At the PBEsol level, Pt_C in 4H-carborundum (4H structure, k site of the C sublattice, charge-neutral defect) (remark: from a small supercell, whose images affect the defect strongly) shows an on-site force constant of Pt (softest direction) of 19.1 eV/Å², an on-site force constant of Pt (intermediate direction) of 19.2 eV/Å² and an on-site force constant of Pt (stiffest direction) of 26.0 eV/Å².

At the PBEsol level, Pt_Zn in IGZO (R3m) (ordered structure, charge state +2, 2 unpaired electrons) (remark: its small supercell probably lowers the symmetry) shows an on-site force constant of Pt (softest direction) of 16.0 eV/Å², an on-site force constant of Pt (intermediate direction) of 17.3 eV/Å² and an on-site force constant of Pt (stiffest direction) of 34.1 eV/Å².

At the r2SCAN level, Pt_Si in zinc-blende GeSi (F-43m) (ordered model, charge q = 0) (remark: rough, as its electronic state depends on the k-points; rough, as an atom is too loosely held to be harmonic) shows an on-site force constant of Pt (softest direction) of 11.9 eV/Å², an on-site force constant of Pt (intermediate direction) of 11.9 eV/Å² and an on-site force constant of Pt (stiffest direction) of 17.1 eV/Å².

According to r2SCAN, Pt on Ga's site in zinc-blende GaAs (F-43m) (charge -1) (remark: rough, as its electronic state depends on the k-points; sensitive to a small gap between the defect's levels) has an on-site force constant of Pt (softest direction) of 7.4 eV/Å², an on-site force constant of Pt (intermediate direction) of 12.6 eV/Å² and an on-site force constant of Pt (stiffest direction) of 12.9 eV/Å².

According to PBEsol, Pt_Al in aluminium nitride (charge q = 0, 2S = 3) has an on-site force constant of Pt (softest direction) of 9.8 eV/Å², an on-site force constant of Pt (intermediate direction) of 9.8 eV/Å² and an on-site force constant of Pt (stiffest direction) of 10.5 eV/Å².